{"compound": "strontium hexafluoroplumbate (SrPbF6)", "space_group": "R-3, No. 148", "method": "RPA@r²SCAN", "formation energy per atom [eV atom⁻¹]": -2.78}
{"compound": "Ca2HfIr4Zr3", "space_group": "C222, No. 21", "method": "DFT (PBEsol)", "formation energy per atom [eV atom⁻¹]": -0.65}
{"compound": "BiIn2Ni5", "space_group": "I4/mmm, No. 139", "method": "PET-OMat-S (machine-learned potential)", "formation energy per atom [eV atom⁻¹]": 0.11}
{"compound": "Co2NiO4Si", "space_group": "Fmm2, No. 42", "method": "HSE06 hybrid DFT", "formation energy per atom [eV atom⁻¹]": -1.76}
{"compound": "Ba2N2Ni", "space_group": "I4/mmm, No. 139", "method": "PET-OMat-S (machine-learned potential)", "formation energy per atom [eV atom⁻¹]": -0.43}
{"compound": "As2GaIn3Sb2", "space_group": "Amm2, No. 38", "method": "N12", "formation energy per atom [eV atom⁻¹]": -0.10}
{"compound": "AlTe3", "space_group": "Cmcm, No. 63", "method": "r²SCAN+D3(BJ)", "formation energy per atom [eV atom⁻¹]": -0.02}
{"compound": "GeN8PbSi4", "space_group": "I-4, No. 82", "method": "PET-OMat-S (machine-learned potential)", "formation energy per atom [eV atom⁻¹]": -0.48}
{"compound": "GeILaZn", "space_group": "R-3m, No. 166", "method": "r²SCAN+D3(BJ)", "formation energy per atom [eV atom⁻¹]": -1.10}
{"compound": "BSn3Ti5", "space_group": "P63/mcm, No. 193", "method": "DFT (PBEsol)", "formation energy per atom [eV atom⁻¹]": -0.58}
{"compound": "Ti2HfVN4", "space_group": "R3m", "method": "DFT (PBEsol)", "formation energy per atom [eV atom⁻¹]": -1.73}
{"compound": "Br2CdO2Sn", "space_group": "P4mm, No. 99", "method": "DFT (PBEsol)", "remark": "doubtful: it includes the strain energy of another functional's geometry", "formation energy per atom [eV atom⁻¹]": -0.91}
{"compound": "Al2Co3Nb", "space_group": "P4/mmm, No. 123", "method": "DFT (PBEsol)", "formation energy per atom [eV atom⁻¹]": -0.47}
{"compound": "C6H12As2O8", "space_group": "P-1, No. 2", "method": "r2SCAN meta-GGA", "remark": "doubtful: it includes the strain energy of another functional's geometry", "formation energy per atom [eV atom⁻¹]": -0.62}
{"compound": "MoSSe3Sn", "space_group": "Pm, No. 6", "method": "r²SCAN+rVV10", "formation energy per atom [eV atom⁻¹]": -0.44}
{"compound": "MgP2O6", "space_group": "C2/m", "method": "RPA@r²SCAN", "formation energy per atom [eV atom⁻¹]": -2.34}
{"compound": "As3GaIn5N3", "space_group": "P3m1, No. 156", "method": "r2SCAN meta-GGA", "formation energy per atom [eV atom⁻¹]": 0.19}
{"compound": "C24H12Br6", "space_group": "P-1, No. 2", "method": "DFT-LDA", "remark": "doubtful: it includes the strain energy of another functional's geometry", "formation energy per atom [eV atom⁻¹]": 0.10}
{"compound": "Al4NiRhRu2", "space_group": "P4mm, No. 99", "method": "DFT-LDA", "formation energy per atom [eV atom⁻¹]": -0.80}
{"compound": "FeTi2", "space_group": "I4/mmm, No. 139", "method": "r2SCAN meta-GGA", "formation energy per atom [eV atom⁻¹]": -0.10}
{"compound": "NiSi2Sr", "space_group": "Cmcm, No. 63", "method": "DFT (PBEsol)", "formation energy per atom [eV atom⁻¹]": -0.57}
{"compound": "CoPtRh6", "space_group": "P4/mmm, No. 123", "method": "r2SCAN meta-GGA", "formation energy per atom [eV atom⁻¹]": 0.01}
{"compound": "InNSc2Y", "space_group": "P4/mmm, No. 123", "method": "mBEEF", "formation energy per atom [eV atom⁻¹]": -1.17}
{"compound": "S4SnZr", "space_group": "C2/m, No. 12", "method": "r²SCAN+rVV10", "remark": "doubtful: it includes the strain energy of another functional's geometry", "formation energy per atom [eV atom⁻¹]": -1.16}